DFT results

We ran r²SCAN on Cr substituting for Ni in LaNiO2 (P4/mmm) (1 in 8) and found that its density of states within about 0.4 eV of the Fermi energy is 0.088 states/eV per atom, its spin polarization ratio near the Fermi energy is -36.72 % and its total magnetization of the cell is 2.344 μ_B.